Calculated properties

r2SCAN meta-GGA run on HfTa2B6 in P6/mmm finished: average Bader volume of Hf = 10.8 Å3, average Bader volume of Ta = 11.7 Å3, average Bader volume of B = 8.3 Å3
r2SCAN meta-GGA run on SrAu3Sn2 in C2/m finished: average Bader volume of Sr = 18.8 Å3, average Bader volume of Au = 24.6 Å3, average Bader volume of Sn = 23.1 Å3
r2SCAN meta-GGA run on Ti3Mn5P4 in Pm finished: average Bader volume of Ti = 9.7 Å3, average Bader volume of Mn = 11.2 Å3, average Bader volume of P = 17.3 Å3
r2SCAN+rVV10 run on La3SbS2 in Immm finished: average Bader volume of La = 23.4 Å3, average Bader volume of Sb = 40.7 Å3, average Bader volume of S = 29.8 Å3
r2SCAN meta-GGA run on CeOs4P12 in Im-3 finished: average Bader volume of Ce = 18.4 Å3, average Bader volume of Os = 16.3 Å3, average Bader volume of P = 15.1 Å3
r2SCAN+rVV10 run on C16H15N3 in P-1 finished: average Bader volume of C = 9.8 Å3, average Bader volume of H = 6.7 Å3, average Bader volume of N = 13.2 Å3
r2SCAN+rVV10 run on C15H10Br4N2 in P-1 finished: average Bader volume of C = 10.0 Å3, average Bader volume of H = 6.8 Å3, average Bader volume of N = 14.3 Å3, average Bader volume of Br = 34.6 Å3
r2SCAN meta-GGA run on Ca2AgF6 in P42/mnm finished: average Bader volume of Ag = 15.7 Å3, average Bader volume of Ca = 12.0 Å3, average Bader volume of F = 16.5 Å3